Computed values

Task: estimate the DFT-PBEsol result for NbZrGe₄ (space group F222, #22) (in the unit cell of TiNbGe₄).
Answer: density of states within about 0.2 eV of the Fermi level 0.282 states/eV per atom